Simulation summary

PET-OMat-S (machine-learned potential) gives the (110) surface of B2PAs (space group I-42d) (11.5 Å film) a surface energy of 1.66 J/m².
r²SCAN gives the (0001) surface of Nb2W5 (space group R-3m) (12.9 Å film) a surface energy of 3.64 J/m².